Computed values

| crystal | space group | theory | result |
|---|---|---|---|
| Fe2OCl4·4H2O | P-42m | r2SCAN+rVV10 | density 1.99 g/cm³; energy above competing phases 26 meV/atom; cohesive energy 3.66 eV/atom |
| CuSiO3 | Pmma | vdW-DF3-opt2 | formation energy -1.95 eV/atom |
| Ti2(CN2)N2 | P-3m1 | r²SCAN | volume 10.5 Å³/atom |
| WO2I2 | Pnma | r2SCAN+rVV10 | net magnetic moment 0.00 μB/atom |